DFT results

| formula | functional | remark | distance from the Sc atom to its nearest neighbour, S (charge +1) [Å] | Bader charge of the Sc atom (charge +1) [e] | distance from the Sc atom to its nearest neighbour, S (charge 0) [Å] | Bader charge of the Sc atom (charge 0) [e] | distance from the Sc atom to its nearest neighbour, S (charge -1) [Å] | Bader charge of the Sc atom (charge -1) [e] |
|---|---|---|---|---|---|---|---|---|
| Sc_Mo in free-standing monolayer 2H-MoS₂ | HSE06 | such sites, shapes and spins missed their lab check | 2.49 | 1.74 | 2.51 | 1.74 | 2.50 | 1.72 |